Simulation summary

| compound | symmetry | system | method | remark | result | observed |
|---|---|---|---|---|---|---|
| CsSe2O6 | Fd-3m, No. 227 | - | MACE-MPA-0 (machine-learned potential) | - | G_H 66.79 GPa; Young's modulus E in the Hill approximation 163.8 GPa; elastic stiffness constant C11 181.9 GPa; elastic stiffness constant C12 58.56 GPa; elastic stiffness constant C44 70.43 GPa; Poisson's ratio ν_H in the Hill approximation 0.226 | - |
| InSe | - | sheet | RPBE | - | theoretical minimum vertical band gap 1.363 eV | - |
| scandium tin oxide (Sc2Sn2O7) | Fd-3m, No. 227 | at 12 gigapascals | DFT-PBEsol | - | volume per atom 11.0 Å³ per atom | - |
| BaPt5 intermetallic | P6/mmm, No. 191 | (0001)-plane biaxial strain: -0.75% | SevenNet-0 (machine-learned potential) | - | volume per atom 19.8 Å³ per atom | - |
| Pb2BiPO6 | P4/mmm | - | DFT-PBEsol | - | ΔE_f -1.06 eV/atom | - |
| CeTe | Fm-3m | - | DFT-PBE | - | net magnetization 0.50 μB/atom | - |
| ordered AlP0.2As0.8 | Cm, No. 8 | - | PET-OMat-S+D3(BJ) (machine-learned potential) | without LO-TO splitting | highest phonon wavenumber at q = 0 (without LO–TO splitting) 423 cm⁻¹ | - |
| YScSi2O7 | C2/m, No. 12 | C2 ordered phase, 67% dissimilar pairs | DFT-PBE | - | ΔE_f -3.21 eV/atom | - |
| ordered In0.2Ga0.4Al0.4P | Imm2, No. 44 | (010)-plane biaxial strain: -3.6% | GFN1-xTB (tight binding) | - | total energy per atom referenced to zero strain 26.11 meV per atom; mean in-plane stress (negative in compression) -5.224 GPa | - |
| potassium hexachloromolybdate(III) (K3MoCl6) | Fm-3m, No. 225 | - | DFT-PBEsol | - | net magnetization 0.30 μB/atom | - |
| gamma-germanium nitride | - | - | DFT-PBE | - | ΔE_f 0.09 eV/atom | Ge3N4 (phase not stated): formation enthalpy = -15.7 kcal/mol, or -0.0973 eV/atom (298 K) |
| KSbS2 | R-3m | - | DFT (LDA) | - | electron effective mass m* 0.23 m0 | - |
| vanadium nickel silicide (VNi15Si4) | P4/mmm, No. 123 | - | DFT-PBE | - | ΔE_f -0.41 eV/atom | - |
| LaZn5 intermetallic | P6/mmm, No. 191 | - | rSCAN | - | density of electronic states g(E) within roughly 0.2 eV on either side of the Fermi level 0.358 states/eV per atom | - |
| cobalt nickel oxide (CoNi5O6) | P-3m1, No. 164 | (0001)-plane biaxial strain: +2.4% | DFT-PBEsol | - | volume per atom 8.9 Å³ per atom | - |
| L10 CoPt | - | antiferromagnetic order between adjacent (001) planes | DFT-PBE | doubtful: it includes the strain energy of another functional's geometry | relative energy (reference: run with ferromagnetic initial moments) 35.60 meV per Co atom | - |